DFT results

According to r2SCAN on HSE06 geometries, the Be_Si–Cl_C pair in 4H-SiC (4H, charge state 0, S = 1/2, hexagonal C and quasi-cubic Si sites, approximately C1 symmetry) has a combined contribution of all beryllium atoms to the net spin magnetisation of 0.00 electrons, a combined contribution of all carbon atoms to the net spin magnetisation of 0.28 electrons, a combined contribution of all chlorine atoms to the net spin magnetisation of 0.02 electrons and a combined contribution of all silicon atoms to the net spin magnetisation of 0.70 electrons.